Computed values

Formula	Symmetry	Case	Theory	Remark	Result
V_O + F near the interface of o-Hf0.5Zr0.5O2(100) on amorphous SiO2	-	distance from interface 1 into the amorphous SiO2: 1.9 Å	hybrid DFT (HSE06)	one site in one model	net spin moment (charge state 0) 1 μB; length of the F atom's shortest bond, to Si (charge state 0) 1.614 Å; intrinsic atomic orbital (IAO) charge of the F atom (charge state 0) -0.50 e; largest Hirshfeld spin of one atom, on Si (charge state 0) 0.60 μB
In-Ga-O in the amorphous phase (In:Ga at. ratio 2:1)	-	O atom (bonded to 2 In and 1 Ga at 1.86 to 2.14 Å), sample 8, generated by quenching, no defect introduced	DFT (r2SCAN)	such values missed their lab check; a learned potential made the glass	quadrupole coupling C_Q of ¹⁷O 5.34 MHz; field-gradient asymmetry η 0.73
NO on S's site in free-standing monolayer 1T-SnS2	-	-	dielectric-dependent range-separated hybrid r2SCAN	such values missed their lab check	transition level above valence band (0/-1) 2.31 eV; transition level below conduction band (0/-1) 1.27 eV; transition level relative to the vacuum level (0/-1) -5.72 eV
Hf(NH2)Br3* → HfBr3* + NH2* on Hf/N-terminated HfN(100)	-	-	RPBE//rev-vdW-DF2	this method puts whole depositions too far uphill	reaction energy (each species adsorbed separately) 1.26 eV
moly disilicide (MoSi2)	I4/mmm, No. 139	one F atom captured by the Mo monovacancy	PBEsol on rescaled r2SCAN geometries	not checked against measurements	log10 of the vacancies per host atom needed to trap half of the F (100 °C) -57.9; log10 of the vacancies per host atom needed to trap half of the F (400 °C) -32.1; log10 of the vacancies per host atom needed to trap half of the F (800 °C) -20.2
Al0.5Ga0.5N(0001) that is otherwise H-covered	-	reaction CH3* + H* → CH4(g) (recombinative desorption) at two neighbouring top atoms (Ga-CH3 and Ga-H), three-quarter H coverage of the outermost atoms, 1.02 nm² cell	RPBE//r2SCAN+rVV10	r2SCAN+rVV10 missed its lab check on barriers; one random arrangement of the alloy	activation barrier 2.23 eV; reverse barrier (from the adsorbed products) 0.57 eV
HfC	Fm-3m	In migration by the vacancy mechanism, on Hf's site, paired with a vacancy of Hf	DFT (r2SCAN)	-	Bader charge of In (at the transition state) 0.95 e; magnetic moment of In (at the transition state) 0 μB; relaxation volume (at the transition state) 5.5 Å³; shortest In-C distance (at the transition state) 2.38 Å
Ge on Si's site near the interface of HfO2/SiO2 on Si(001)	-	0.7 Å into the amorphous SiO2 from interface 2, the first interface of SiO2 with HfO2, at a site bonded to 4 O	TASK	one site in one model; includes a wider rearrangement of the stack; not converged with the cell's size; the same calculation in HSE06 missed its lab check	effective correlation energy U (charge -1) -1.06 eV
amorphous Ga-Zn oxide (Ga:Zn = 5:1)	-	Ga atom (neighbours O at 1.81, 1.84 and 1.86 Å; nearest metal Ga at 2.73 Å; 1.86 Å from the defect) with the most spin in its sphere at an O vacancy with one H 2.2 Å away (charge 0; as H on metal; the missing O was bonded to 2 Ga and 1 Zn; the metals nearest to the vacant site are Ga at 1.8 Å, Ga at 2.0 Å, Zn at 2.4 Å, Ga at 3.1 Å and Ga at 3.1 Å)	LAK on r2SCAN geometries	a learned potential made the glass; this form is never the stable one in HSE06	net s spin on the atom (in its PAW sphere) 0.052 electrons; net p spin on the atom (in its PAW sphere) 0.090 electrons; net d spin on the atom (in its PAW sphere) 0.017 electrons
clean Ir(111)	-	ordered monolayer of the phosphonic acid C12H27O3P (R-PO(OH)2 → RPO3* + H2, R = dodecyl), surface density 5.24 molecules per nm², 1 in each cell	BEEF-vdW on rev-vdW-DF2 geometries	this kind of calculation missed its lab check; such changes were mostly too negative	change in work function on coating -1.83 eV
InGaZnO4 in the amorphous state	-	O atom (bonded to 2 Ga and 2 Zn; 3.76 Å from the defect) at an O vacancy with one H 2.4 Å away (charge -1; as H on metal; the missing O was bonded to 3 In and 1 Ga; the metals nearest to the vacant site are Ga at 1.4 Å, In at 1.9 Å, In at 2.1 Å, In at 2.5 Å and Ga at 3.4 Å)	DFT (r2SCAN)	not checked against measurements; a learned potential made the glass; it may ionize in a larger cell; metals trap two of the electrons, and in HSE06 such forms are almost never as stable as charge +1; without the cell's charged background, about 0.2 eV higher per unit of positive charge; with the core hole its sign may differ	initial-state O 1s binding-energy shift (relative to its element's mean in the defect-free film) -0.07 eV; initial-state O 1s binding-energy shift (relative to the same atom without the defect) 0.09 eV
Si2Cl6 decomposition (Si2Cl6* → 2 SiCl3*) on Si-terminated NbSi2(10-12) predosed with 3.3 N(CH3)2 per nm²	-	simulation cell of 1.53 nm² in the surface plane	harmonic transition-state theory on r2SCAN+rVV10//rev-vdW-DF2	the same calculation in rev-vdW-DF2 missed its lab check on clean surfaces' barriers; the surface itself rearranges; the layer rearranges into a higher form than its reference, and a lower one may exist; the search may have missed a lower arrangement of the layer; a lower path, on which other bonds change too, may exist; only an estimate, as no saddle converged; may be too fast, as any rise to the separated fragments isn't counted	log10 of the reaction probability per collision from the gas (300 °C, if the layer doesn't block it) -17.6